{"compound": "Bi6O8Te", "space_group": "R-3", "method": "GGA-PBEsol", "V/N [Å3/atom]": 20.0}
{"compound": "GaN₂Y", "space_group": "P3m1", "method": "PET-OMAD-S (machine-learned potential)", "V/N [Å3/atom]": 14.6}
{"compound": "Hf4MoC2N3", "space_group": "I4mm", "method": "GGA-PBEsol", "V/N [Å3/atom]": 11.3}
{"compound": "Ge₂SeTe", "space_group": "Pmn2₁", "system": "biaxially strained by +1.2% in the (010) plane", "method": "r2SCAN+rVV10", "V/N [Å3/atom]": 26.6}
{"compound": "AgLaO₂", "space_group": "R3̄m", "method": "SevenNet-0 (machine-learned potential)", "V/N [Å3/atom]": 19.8}
{"compound": "Li₂RaSe₄Si", "space_group": "I4̄2m", "method": "PET-MAD-S 1.6 (machine-learned potential)", "V/N [Å3/atom]": 26.7}
{"compound": "AuF₆V", "space_group": "R3̄", "system": "[0001] axis strained uniaxially by +2%", "method": "GGA-PBEsol", "V/N [Å3/atom]": 14.1}
{"compound": "HfZrSbAs", "space_group": "P-3m1", "method": "r²SCAN", "V/N [Å3/atom]": 22.0}